DFT results

CoAgSi$_{2}$ (Pmc2$_{1}$) | r2SCAN meta-GGA (remark: doubtful: it includes the strain energy of another functional's geometry) | formation energy per atom: 0.0 eV atom⁻¹
ordered Mg$_{0.5}$Zn$_{0.5}$Se$_{0.5}$Te$_{0.5}$ (Pmm2) | DFT (PBEsol) | formation energy per atom: -0.7 eV atom⁻¹
SrCaNCl (R3m) | DFT (PBE) | formation energy per atom: -1.5 eV atom⁻¹
ordered YGa$_{0.5}$Al$_{1.5}$N$_{3}$ (Cm) | DFT (PBE) (remark: doubtful: it includes the strain energy of another functional's geometry) | formation energy per atom: -1.1 eV atom⁻¹
Pd$_{4}$Ni$_{3}$ (R$\bar{3}$m), spin-polarized, FM | r2SCAN meta-GGA (remark: doubtful: it includes the strain energy of another functional's geometry) | formation energy per atom: 0.0 eV atom⁻¹
HfNb$_{3}$Si$_{4}$ (Pm) | PET-OMAD-S (machine-learned potential) | formation energy per atom: -0.7 eV atom⁻¹
tetragonal indium(II) telluride (I4/mcm) | DFT (PBE) | formation energy per atom: -0.4 eV atom⁻¹ [experiment: formation enthalpy -17.2 kcal/mol (298 K)]
ordered InGa$_{0.5}$Al$_{0.5}$O$_{3}$ (P$\bar{6}$m2) | MS2 (remark: doubtful: it includes the strain energy of another functional's geometry) | formation energy per atom: -2.0 eV atom⁻¹
ordered AgTa$_{0.5}$Nb$_{0.5}$O$_{3}$ (R3) | PW91 (remark: doubtful: it includes the strain energy of another functional's geometry) | formation energy per atom: -2.1 eV atom⁻¹
ordered Sn$_{0.1}$Ge$_{0.7}$Si$_{0.2}$ (R3m) | revTPSS (remark: doubtful: it includes the strain energy of another functional's geometry) | formation energy per atom: 0.1 eV atom⁻¹
Nb$_{2}$TiMoS$_{8}$ (Cm) | r2SCAN meta-GGA (remark: doubtful: it includes the strain energy of another functional's geometry) | formation energy per atom: -0.9 eV atom⁻¹
Dy$_{4}$Ni$_{2}$InGe$_{4}$ (C2/m) | DFT (PBE) | formation energy per atom: -0.8 eV atom⁻¹
ScVAs$_{3}$I$_{3}$ (Pm) | PBE+D3(BJ) | formation energy per atom: -0.5 eV atom⁻¹
Sc$_{3}$AlO$_{6}$ (R$\bar{3}$) | r2SCAN meta-GGA | formation energy per atom: -3.7 eV atom⁻¹
ordered Cd$_{0.5}$Zn$_{0.5}$Te (P$\bar{4}$m2) | r2SCAN+D3(BJ) (remark: doubtful: it includes the strain energy of another functional's geometry) | formation energy per atom: -0.5 eV atom⁻¹
CaCu5-type YCu$_{5}$ | WC (remark: doubtful: it includes the strain energy of another functional's geometry) | formation energy per atom: -0.2 eV atom⁻¹
cesium manganese trichloride (CsMnCl$_{3}$) (R$\bar{3}$m) | MACE-MPA-0 (machine-learned potential) (remark: not the ground state) | formation energy per atom: -1.6 eV atom⁻¹ [experiment: formation enthalpy -228.8 kcal/mol (CsMnCl3-I, rhombohedral, 298 K, solution calorimetry)]
NbW (I4$_{1}$/amd) | DFT (PBEsol) (remark: doubtful: it includes the strain energy of another functional's geometry) | formation energy per atom: 0.0 eV atom⁻¹
Sr₂HfNbO₆ (Pmmm, No. 47) | MACE-MPA-0 (machine-learned potential) | formation energy per atom: -3.2 eV atom⁻¹
GaBP$_{2}$ (R3m) | DFT (PBE) | formation energy per atom: -0.1 eV atom⁻¹
MnFe$_{3}$N (P4/mmm) | DFT (PBEsol) (remark: doubtful) | formation energy per atom: -0.1 eV atom⁻¹
AlIn$_{5}$N$_{6}$ (P31m) | DFT (PBE) | formation energy per atom: -0.1 eV atom⁻¹
Cd5SSe2Te2 (Imm2) | PET-OMAD-S+D3(BJ) (machine-learned potential) | formation energy per atom: -0.4 eV atom⁻¹
Pb$_{2}$ZrSnO$_{6}$ (P4mm) | RPBE (remark: doubtful: it includes the strain energy of another functional's geometry) | formation energy per atom: -1.8 eV atom⁻¹
Ag3CuNi2Sn2 (P-4m2) | SevenNet-l3i5 (machine-learned potential) (remark: doubtful: it relaxed to a cell whose proportions differ from the given one's by over 8%) | formation energy per atom: 0.0 eV atom⁻¹
KLaHf$_{2}$O$_{6}$ (Pmm2) | DFT (PBEsol) | formation energy per atom: -3.4 eV atom⁻¹
Hf$_{2}$Ta$_{3}$C$_{5}$ (C2/m) | revTPSS (remark: doubtful: it includes the strain energy of another functional's geometry) | formation energy per atom: -0.9 eV atom⁻¹
HfGeO4 (I-4m2) | SevenNet-l3i5 (machine-learned potential) | formation energy per atom: -2.5 eV atom⁻¹
ZnGeN2 (R3m) | PET-OMAD-S+D3(BJ) (machine-learned potential) | formation energy per atom: -0.2 eV atom⁻¹
CoZnTe$_{2}$ (R3m) | DFT (PBEsol) | formation energy per atom: 0.0 eV atom⁻¹
SnTiS$_{2}$Se$_{2}$ (P2/m) | PBE+D3(BJ) | formation energy per atom: -0.8 eV atom⁻¹
V$_{2}$PAsS$_{6}$ (Cm) | MACE-MPA-0 (machine-learned potential) (remark: doubtful: it includes the strain energy of another functional's geometry) | formation energy per atom: -0.4 eV atom⁻¹